Simulation summary

Q: What does r2SCAN with HSE06 band edges give for Ag-site Cd (Cd_Ag) in AgIr(SO4)2 [C2/m] (remark: further charges may be stable)?
A: The trap level Et − Ev (+1/0) is 2.19 eV and the trap depth Ec − Et (+1/0) is 1.43 eV.

Task: estimate the r2SCAN result for the (1 0 1) surface plane of HfAu [P4/nmm] (terminated by half a plane of Hf over Hf and, on the other side, terminated by half a plane of Hf over Au).
Answer: mean specific surface energy 2.07 J m⁻² and mean tensile surface stress averaged over in-plane directions 2.4 N/m

Q: What does r2SCAN give for the (1 1 0) surface plane of Zn2Ti3O8 [C2/m] (terminated by O over O and Zn)?
A: The computed Eg,surf is 2.72 eV.

Q: What does HSE06 give for the (1 0 0) surface plane of GeF3 [Fm-3m] (terminated by F over Ge2F4, from the bulk band edges)?
A: The EA is 3.9 eV.

Task: estimate the r2SCAN result for the (0 1 0) surface plane of fergusonite YNbO4 [C2/c] (terminated by 2 O over Y, from the bulk band edges).
Answer: ionization potential (IP) 7.7 eV

Task: estimate the r2SCAN+rVV10 with HSE06 band edges result for the Br self-interstitial (Br_i) in GaPoBr [P2_1/c] (at the allowed chemical potentials that minimize its formation energy).
Answer: formation energy in the +1 charge state with the Fermi level at the valence band maximum 0.70 eV, formation energy in the 0 charge state with the Fermi level at the valence band maximum 1.67 eV and formation energy in the -1 charge state with the Fermi level at the valence band maximum 2.66 eV

Q: What does r2SCAN give for the (1 1 0) surface plane of Y4Mg2C [Cmmm] (terminated by Y over YC and, on the other side, terminated by Mg over Y)?
A: The mean specific surface energy is 1.14 J m⁻² and the mean tensile surface stress averaged over in-plane directions is 0.7 N/m.

Task: estimate the HSE06 result for La-site Mg (Mg_La) in La3CuO2S3 [Pnma] (4c lattice site at (0.29, 0.25, 0.39) in reduced coordinates) (remark: further charges may be stable).
Answer: trap level Et − Ev (0/-1) 0.02 eV and trap depth Ec − Et (0/-1) 1.81 eV

Task: estimate the r2SCAN with HSE06 band edges result for Sc vacancy in Sc6WO12 [R-3].
Answer: number of unpaired spins in charge state +3 2, number of unpaired spins in charge state +2 1, number of unpaired spins in charge state +1 0.00, number of unpaired spins in charge state 0 1, number of unpaired spins in charge state -1 0.00 and number of unpaired spins in charge state -3 0.00

Q: What does r2SCAN give for the (1 0 1) surface plane of chalcopyrite TlCuS2 [I-42d] (terminated by half a plane of S over Cu)?
A: The S surface-atom displacement along the outward normal, referenced to the slab center is -0.03 angstrom.

Q: What does r2SCAN give for the (0 0 1) surface plane of NbCoRuPt [Pmmm] (terminated by NbRu over CoPt and, on the other side, terminated by CoPt over NbRu)?
A: The mean specific surface energy is 2.76 J m⁻² and the mean tensile surface stress averaged over in-plane directions is 2.4 N/m.

Q: What does r2SCAN+U give for the (10-11) surface of alpha-NaFeO2 [R-3m] (ending in half a plane of Na over O, from the bulk band edges)?
A: The EA is 2.4 eV.